First-principles data

crystal	symmetry	theory	remark	result
KNdF4 (potassium neodymium fluoride)	P-6, No. 174	hybrid DFT (HSE06)	4f levels left out	calculated direct band gap 9.33 eV; calculated band gap in the presence of spin-orbit coupling 9.30 eV
ditin trioxide (Sn2O3)	R-3, No. 148	HSEsol	-	calculated direct band gap 3.45 eV; calculated band gap in the presence of spin-orbit coupling 3.37 eV; crystallographic density Dx 5.51 g/cm^3; signed distance to the hull of all other phases (positive above) 77 meV atom⁻¹
K3WN3 (potassium tungsten nitride)	C2/m, No. 12	hybrid DFT (HSE06)	-	calculated direct band gap 2.24 eV
Hf4Cr3Na2Si3O24	P-1, No. 2	hybrid DFT (HSE06)	-	calculated direct band gap 1.17 eV